Calculated properties

An O atom (bonded to 1 In and 2 Ga; 3.20 Å from the defect) at interstitial H (charge -1; as H on metal; nearest metals Ga at 1.5 Å, In at 3.0 Å, Ga at 3.2 Å, Ga at 3.4 Å and Ga at 3.5 Å) in low-density amorphous structure of InGaZnO4 at 4.75 grams per cubic centimetre was studied in LAK on r²SCAN geometries (remark: such values missed their lab check; a learned potential made the glass; usually not the lowest form at this charge), where its ¹⁷O C_Q equals 4.63 MHz.
A C atom (in C2H9N2Si; bonded to 3 H and Si; one of 2 alike) of the adsorbed product of the step O-SiMe2(NMe2)* + N2H4 → O-SiMe2(NHNH2)* + HNMe2 (earlier: SiMe2(NMe2)2 binds at O-H and loses NMe2 as HNMe2) on silanol-terminated SiO2 (α-cristobalite, (101) face) with 4.9 single ≡Si–OH sites per nm² (coverage 0.61 per nm²) was studied in PBEsol ΔSCF on r²SCAN+rVV10 geometries (remark: its lab check passed, but had no case like this; the product may have lower forms), where its C 1s BE (vs. E_vac of the adsorbate-free surface, one-point calibration to experiment) equals 290.11 eV.